- aqueous cleavage of the Si-B bond of Si(OH)3-BH3⁻ (a cluster model of boron-doped silicon) by F⁻, 3 further explicit waters, etchant at 1 mol/L, dissociative path: LC-ωPBE-D3(BJ)/SMD//B3LYP-D4 (remark: this method missed its lab check; the change with temperature is unreliable; continuum solvation is poor at so high a charge) common logarithm of the transition-state theory (TST) rate per bond per second in 1 molar etchant at 80 °C -11.7
- the aqueous cleavage of the Si-Si bond of SiH2(OH)-SiH3 (a cluster model of silicon) by HF with H3O⁺, 3 further explicit waters, etchant at 1 mol/L, its parts already together, associative path: PBE0-D3(BJ)/SMD//B3LYP-D4 (remark: this method missed its lab check; the change with temperature is unreliable) log10 of the reaction rate per bond in 1/s from the Eyring equation at 80 °C with the preassociated etchant complex at 1 M -4.2
- aqueous cleavage of the Si-Si bond of Si(OH)3-SiH2CH3 (a cluster model of carbon-doped silicon) by F⁻, 3 further explicit waters, etchant at 1 mol/L, associative path: r2SCAN-D4/SMD//B3LYP-D4 (remark: this method missed its lab check; the change with temperature is unreliable) common logarithm of the transition-state theory (TST) rate per bond per second in 1 molar etchant at 80 °C 0.4
- the aqueous cleavage of the Ge-Ge bond of Ge(OH)-Ge at a corner of a ten-atom cage cut from germanium and capped with H, as on a (111) face (a cluster model of germanium) by water, 3 further explicit waters, in pure water, associative path: ωB97M-V/C-PCM//B3LYP-D4 (remark: this method missed its lab check; the change with temperature is unreliable; ωB97M-V's barriers for Ge and SiGe are far above those from measured etch rates) lg(k/s⁻¹) per bond from Eyring theory in pure H2O at 80 °C -10.2, lg(k/s⁻¹) per bond from Eyring theory in pure H2O at 160 °C -7.4
- Si(SiH<sub>3</sub>)F<sub>2</sub>-SiH<sub>3</sub> + HO<sub>2</sub>⁻ reaction in water (Si–Si bond oxidation, silicon cluster model), 4 further explicit waters, etchant at 1 mol/L, multistep oxidation: PBE0-D3(BJ)/SMD//B3LYP-D4 (remark: this method missed its lab check; the change with temperature is unreliable; a deeper minimum may come first, from which it would be higher) common logarithm of the transition-state theory (TST) rate per bond per second in 1 molar etchant at 80 °C 8.0
- H<sub>2</sub>SO<sub>5</sub>-mediated oxidation of the silicon model compound SiH<sub>2</sub>(SiH<sub>3</sub>)–H at the Si–H bond in aqueous solution, 3 further explicit waters, etchant at 1 mol/L, its parts already together, one-step oxidation: PBE0-D3(BJ)/SMD//B3LYP-D4 (remark: this method missed its lab check; the change with temperature is unreliable; B3LYP-D4 and ωB97M-V disagree, so the saddle may be misplaced) log10 of the reaction rate per bond in 1/s from the Eyring equation at 80 °C with the preassociated etchant complex at 1 M -4.8, log10 of the reaction rate per bond in 1/s from the Eyring equation at 130 °C with the preassociated etchant complex at 1 M -3.5
- the aqueous cleavage of the Si-Si bond of Si(SiH3)(OH)2-SiH3 (a cluster model of silicon) by HF2⁻, no further explicit waters, etchant at 1 mol/L, associative path: DLPNO-CCSD(T)/CBS//B3LYP-D4 plus ωB97M-V/SMD solvation (remark: this method missed its lab check; the change with temperature is unreliable; with so few waters the barrier may be far off) common logarithm of the transition-state theory (TST) rate per bond per second in 1 molar etchant at 80 °C 7.3
- splitting of the silicon model compound Si(OH)<sub>3</sub>-SiF<sub>3</sub> at the Si-Si bond by the HF<sub>2</sub>⁻ anion in water, 3 further explicit waters, etchant at 1 mol/L, associative path: ωB97M-V/C-PCM//B3LYP-D4 (remark: this method missed its lab check; the change with temperature is unreliable) common logarithm of the transition-state theory (TST) rate per bond per second in 1 molar etchant at 80 °C 7.9
- breaking of the Cd-Se bond in a cluster model of CdSe, Cd(OH)(H<sub>2</sub>O)<sub>2</sub>-SeH, on reaction with OH⁻ in the aqueous phase, 3 further explicit waters, etchant at 1 mol/L, hydrolysis: LC-ωPBE-D3(BJ)/SMD//B3LYP-D4 (remark: this method missed its lab check; the change with temperature is unreliable; the metal has fewer neighbors than in many solids, so may react far more easily than its film; the metal may hold too few waters; ωB97M-V's barriers on metals are below measured ones) common logarithm of the transition-state theory (TST) rate per bond per second in 1 molar etchant at 80 °C 4.4
- breaking of the Si-Ge bond in a cluster model of SiGe, SiH<sub>2</sub>(GeH<sub>3</sub>)-GeH<sub>3</sub>, on reaction with HF<sub>2</sub>⁻ in the aqueous phase, no further explicit waters, etchant at 1 mol/L, associative path: DLPNO-CCSD(T)/CBS//B3LYP-D4 plus ωB97M-V/SMD solvation (remark: this method missed its lab check; the change with temperature is unreliable; with so few waters the barrier may be far off; ωB97M-V's barriers for Ge and SiGe are far above those from measured etch rates) common logarithm of the transition-state theory (TST) rate per bond per second in 1 molar etchant at 80 °C 2.7
- reaction of OH⁻(aq) with the low-k SiOCH model cluster Si(CH<sub>3</sub>)(OH)<sub>2</sub>-OSiH<sub>3</sub> that cleaves the Si–O bond, 2 further explicit waters, etchant at 1 mol/L, associative path: ωB97M-V/C-PCM//B3LYP-D4 (remark: this method missed its lab check; the change with temperature is unreliable) common logarithm of the transition-state theory (TST) rate per bond per second in 1 molar etchant at 80 °C 5.6
- aqueous-phase reaction of F⁻ with SiH<sub>2</sub>F-SiH<sub>3</sub> (Si cluster model) that breaks the Si-Si bond, 3 further explicit waters, etchant at 1 mol/L, associative path: r2SCAN-D4/SMD//B3LYP-D4 (remark: this method missed its lab check; the change with temperature is unreliable; rough, as its top isn't a saddle) common logarithm of the transition-state theory (TST) rate per bond per second in 1 molar etchant at 80 °C 2.2